Computed values

- interstitial H at the Σ3 (111)[1-10] symmetric tilt grain boundary in diamond-cubic Si, charge state q = -1, one solute per 1.16 nm² of boundary: GGA-PBEsol (remark: not checked against measurements; no finite-size charge correction) segregation energy at the most stable site, relative to an interstitial site in bulk Si (negative = favorable segregation) -0.15 eV